Simulation summary

Formula  System  Functional  Remark  Result
elementary step SiClI* → SiCl* + I* on the Si-terminated (011) surface of IrSi (axes b < a < c)  -  RPBE//rev-vdW-DF2  no saddle, as the path falls straight to the products  maximum energy along the proposed reaction path, relative to the adsorbed reactant 0.30 eV
reaction Al(N(CH3)2)(C2H5)2* → Al(N(CH3)2)(C2H5)* + C2H5* on Al-terminated Al3Ta(110)  -  optB88-vdW//rev-vdW-DF2  the same calculation in rev-vdW-DF2 missed its lab check; no saddle was found on the path  maximum energy along the proposed reaction path, relative to the adsorbed reactant 0.15 eV; barrier along the proposed path, relative to the gas-phase reactant -1.95 eV
Mo(PF2)(PF3)(a) → Mo(PF2)(a) + PF3(a) on the molybdenum (110) surface  -  r2SCAN+rVV10//rev-vdW-DF2  the same calculation in rev-vdW-DF2 missed its lab check; no saddle was found on the path  maximum energy along the proposed reaction path, relative to the adsorbed reactant 0.54 eV
reaction AlCpI* → Al(Cp)* + I* on Al/Ni-terminated NiAl(110)  -  rev-vdW-DF2  this method missed its lab check; no saddle was found on the path  maximum energy along the proposed reaction path, relative to the adsorbed reactant 0.00 eV
Ru(C2H4)* → Ru* + C2H4* on the Ru(10-15) surface  -  rev-vdW-DF2  this method missed its lab check; no saddle was found on the path  maximum energy along the proposed reaction path, relative to the adsorbed reactant 0.21 eV
MoO2Br* → MoOBr* + O* on the Si-terminated (10-11) surface of hexagonal MoSi2  -  RPBE//rev-vdW-DF2  no saddle, as the path falls straight to the products  maximum energy along the proposed reaction path, relative to the adsorbed reactant 0.97 eV
the reaction Al(CH3CH(CH2)CH3)2Cl* → Al(CH3CH(CH2)CH3)2* + Cl* on Al/Sc-terminated Al3Sc(111)  -  r2SCAN+rVV10//rev-vdW-DF2  the same calculation in rev-vdW-DF2 missed its lab check; no saddle, as the path falls straight to the products  maximum energy along the proposed reaction path, relative to the adsorbed reactant 0.19 eV; barrier along the proposed path, relative to the gas-phase reactant -1.77 eV
reaction Al(N(CH3)2)(CH3)2* → Al(N(CH3)2)(CH3)* + CH3* on Al-terminated γ-TiAl(110)  -  RPBE//rev-vdW-DF2  no saddle was found on the path; the top lies below the separated reactants or products  maximum energy along the proposed reaction path, relative to the adsorbed reactant -0.09 eV; barrier along the proposed path, relative to the gas-phase reactant -0.68 eV
reaction Co(tmeda)(C2H5)Cl* → Co(tmeda)Cl* + C2H5* on Al/Co-terminated CoAl(110)  tmeda: tetramethylethylenediamine  rev-vdW-DF2  this method missed its lab check; the program warned about an electronic state; a lower path, on which other bonds change too, may exist; no saddle, as the path falls straight to the products  maximum energy along the proposed reaction path, relative to the adsorbed reactant 0.38 eV
PH2* → PH* + H* on Rh(211)  -  rev-vdW-DF2  this method missed its lab check; no saddle, as the path falls straight to the products  maximum energy along the proposed reaction path, relative to the adsorbed reactant 0.08 eV
the reaction NiF2* → NiF* + F* on Ni-terminated δ-Ni2Si(100) (axes b < a < c)  -  RPBE//rev-vdW-DF2  a pose with a barely broken bond is lower; no saddle, as the path falls straight to the products  maximum energy along the proposed reaction path, relative to the adsorbed reactant 0.01 eV
SiH2N(CH3)2* → N(CH3)2* + SiH2* on the Sc/Si-terminated ScSi(010) surface (lattice parameters c < a < b)  -  rev-vdW-DF2  this method missed its lab check; the program warned about an electronic state; no saddle, as the path falls straight to the products  maximum energy along the proposed reaction path, relative to the adsorbed reactant 0.21 eV
elementary step Mo(CO)4* + * → Mo(CO)3* + CO* on Si-terminated Mo3Si(110)  -  rev-vdW-DF2  this method missed its lab check; no saddle, as the path falls straight to the products  maximum energy along the proposed reaction path, relative to the adsorbed reactant 0.33 eV
elementary step SiICH2CHCH2* + * → CH2CHCH2* + SiI* on Si-terminated NiSi2(111)  -  RPBE//rev-vdW-DF2  no saddle, as the path falls straight to the products  maximum energy along the proposed reaction path, relative to the adsorbed reactant 0.52 eV
process MoO2(NH)Cl2(a) → MoO2(HCl)NCl(a) on a β-Mo2N(001) slab terminated by Mo/N  -  RPBE//rev-vdW-DF2  no saddle was found on the path; the top lies below the separated reactants or products  maximum energy along the proposed reaction path, relative to the adsorbed reactant 1.16 eV
IrH(PF3)4* → Ir(PF3)4* + H* on Ir(111)  -  rev-vdW-DF2  this method missed its lab check; no saddle, as the path falls straight to the products; further bonds break past the saddle  maximum energy along the proposed reaction path, relative to the adsorbed reactant 0.11 eV; barrier along the proposed path, relative to the gas-phase reactant -0.54 eV
the reaction Co(CH2CHCH2)(CO)2* → Co(CH2CHCH2)(CO)* + CO* on Si-terminated CoSi2(111)  -  RPBE//rev-vdW-DF2  no saddle, as the path falls straight to the products  maximum energy along the proposed reaction path, relative to the adsorbed reactant 0.26 eV
elementary step SiCl3* → SiCl2* + Cl* on the Si-terminated (011) surface of MnP-type RhSi (axes b < a < c)  -  RPBE//rev-vdW-DF2  no saddle, as the path falls straight to the products; the top lies below the separated reactants or products  maximum energy along the proposed reaction path, relative to the adsorbed reactant -0.09 eV
SiI2OH* → SiI2* + OH* on Si-terminated tetragonal WSi2(112)  -  RPBE//rev-vdW-DF2  no saddle, as the path falls straight to the products  maximum energy along the proposed reaction path, relative to the adsorbed reactant 0.08 eV
dissociation of surface-bound cyclo[CH2CH2CH2CH2CH2CH2] into cyclo[CH2CH2CH2CH2CH2CH]* and H* on Mo5Si3(110) terminated by Si  -  rev-vdW-DF2  this method missed its lab check; no saddle was found on the path  maximum energy along the proposed reaction path, relative to the adsorbed reactant 1.00 eV; barrier along the proposed path, relative to the gas-phase reactant 0.51 eV
elementary step Al(C2H5)(CH3)* + * → Al(C2H5)* + CH3* on Al-terminated Al3Ti(110)  -  optB88-vdW//rev-vdW-DF2  the same calculation in rev-vdW-DF2 missed its lab check; no saddle, as the path falls straight to the products; the top lies below the separated reactants or products  maximum energy along the proposed reaction path, relative to the adsorbed reactant 0.07 eV
H atom transfer from adsorbed SiH2Cl2 to the Si-terminated C54-TiSi2(111) surface, leaving SiHCl2*  -  r2SCAN+rVV10//rev-vdW-DF2  the same calculation in rev-vdW-DF2 missed its lab check; no saddle, as the path falls straight to the products; the top lies below the separated reactants or products  maximum energy along the proposed reaction path, relative to the adsorbed reactant -0.06 eV; barrier along the proposed path, relative to the gas-phase reactant -0.53 eV
formation of SiHOC(CH3)(CHC(CH3)(O))* and H* from SiH2OC(CH3)(CHC(CH3)(O))* on the PtSi(011) surface terminated by Si atoms (axes chosen so that b < a < c)  -  r2SCAN+rVV10//rev-vdW-DF2  the same calculation in rev-vdW-DF2 missed its lab check; an earlier saddle may be higher; no saddle was found on the path; the top lies below the separated reactants or products  maximum energy along the proposed reaction path, relative to the adsorbed reactant -0.10 eV
elementary step Si3H8* + * → SiH3SiH2* + SiH3* on Si-terminated NbSi2(10-12)  -  rev-vdW-DF2  this method missed its lab check; it probably has a faster way to split; no saddle was found on the path  maximum energy along the proposed reaction path, relative to the adsorbed reactant 0.00 eV; barrier along the proposed path, relative to the gas-phase reactant -1.53 eV
surface reaction Al(CH3)3F_ads → Al(CH3)2F_ads + CH3_ads at the Al/Ir-terminated (110) surface of IrAl  -  rev-vdW-DF2  this method missed its lab check; no saddle was found on the path  maximum energy along the proposed reaction path, relative to the adsorbed reactant 0.01 eV
decomposition of adsorbed TaNCl2 to adsorbed TaNCl and adsorbed Cl on the nitrogen-terminated (10-11) face of ε-TaN  -  rev-vdW-DF2  this method missed its lab check; no saddle, as the path falls straight to the products  maximum energy along the proposed reaction path, relative to the adsorbed reactant 0.35 eV